First-principles data

formula	symmetry	system	method	lattice thermal conductivity along c at 300 K by the Boltzmann equation in PBEsol [W/(m K)]
sulvanite-type Cu3NbTe4	-	temperature: 300	PBEsol	5.53
Mg2PN3	Cmc21	temperature: 300	PBEsol	29.59